DFT results

CO2 (space group Pa-3) (at 8 GPa) was studied in r2SCAN+D4 (remark: doubtful), where its hole effective mass (harmonic mean over directions) equals 2.790 mₑ.
As$_{4}$Ca$_{4}$CsK$_{2}$Rb (space group I4mm) was studied in DFT (r2SCAN), where its hole effective mass (harmonic mean over directions) equals 1.023 mₑ.
NaBaHgBi (space group F-43m) (+1.5% biaxial strain in the (111) plane) was studied in DFT (PBEsol) (remark: doubtful), where its hole effective mass (harmonic mean over directions) equals 0.183 mₑ.
Within DFT (r2SCAN), Mg$_{6}$O$_{8}$Ti (space group Fm-3m) (+1% [001] uniaxial strain) is found to have a hole effective mass (harmonic mean over directions) of 1.956 mₑ, a ΔE vs. the undeformed cell of 0.644 meV atom⁻¹ and a stress along the uniaxial loading direction (positive for tension) of 2.040 GPa.
Within hybrid DFT (HSE06), Cu$_{2}$MgSe$_{4}$Ti (space group I-4) (remark: doubtful) is found to have a hole effective mass (harmonic mean over directions) of 1.068 mₑ.
Br$_{4}$Cd$_{2}$I$_{4}$PbSn (space group P-1) ((100) in-plane biaxial strain of +2.25%, no out-of-plane cell relaxation) was studied in DFT-LDA, where its hole effective mass (harmonic mean over directions) equals 1.301 mₑ.
Hf$_{2}$S$_{8}$SnZr (space group P1) (at 0.5 GPa) was studied in r2SCAN+D3(BJ), where its hole effective mass (harmonic mean over directions) equals 0.755 mₑ.
Cs$_{3}$NbO$_{8}$ (space group I-42m) (cell parameters taken from Rb$_{3}$NbO$_{8}$) was studied in hybrid DFT (HSE06) (remark: doubtful), where its hole effective mass (harmonic mean over directions) equals 3.267 mₑ.
Within DFT (r2SCAN), Cd$_{2}$MgTe$_{6}$Zn$_{3}$ (space group P3m1) is found to have a hole effective mass (harmonic mean over directions) of 0.313 mₑ.
CdCu$_{2}$SiTe$_{4}$ (space group Ama2) (shear strain of +2.25% between the [100] and [010] directions) was studied in DFT (PBEsol) (remark: doubtful: the gap is so narrow that the bands may be inverted), where its hole effective mass (harmonic mean over directions) equals 0.097 mₑ.
Within mTASK, S$_{2}$Sb$_{4}$Se$_{3}$Te (space group Pm) is found to have a hole effective mass (harmonic mean over directions) of 0.315 mₑ and a median optical transition energy of 2.913 eV.
KYIn2I6 (space group R3) was studied in r2SCAN-L, where its hole effective mass (harmonic mean over directions) equals 1.115 mₑ.